IrO<sub>6</sub>Y<sub>2</sub>(100) surface in P2<sub>1</sub>2<sub>1</sub>2<sub>1</sub>, orthorhombic | r2SCAN meta-GGA | valence band maximum below the vacuum level 5.2 eV
chalcopyrite As<sub>2</sub>CdSi(110) surface | r2SCAN+rVV10 | valence band maximum below the vacuum level 5.5 eV
Li<sub>2</sub>O<sub>5</sub>S<sub>2</sub>Sc<sub>2</sub>Sr<sub>3</sub>(105) surface in I4/mmm, tetragonal | r2SCAN meta-GGA | valence band maximum below the vacuum level 4.0 eV
SiTe<sub>4</sub>Zn<sub>2</sub>(101) surface in I-42m, tetragonal | r2SCAN+rVV10 | valence band maximum below the vacuum level 5.4 eV
AlNOZn(110) surface in Pmn2<sub>1</sub>, orthorhombic | r2SCAN meta-GGA | valence band maximum below the vacuum level 5.7 eV
BaGd2NiO5 in Immm, (010) surface | r2SCAN+U | valence band maximum below the vacuum level 5.5 eV
Sr4RuNbO8 in Cmmm, (010) surface | r2SCAN meta-GGA | valence band maximum below the vacuum level 1.9 eV
As<sub>2</sub>GeMg(110) surface in I-42d, tetragonal | r2SCAN+rVV10 | valence band maximum below the vacuum level 5.4 eV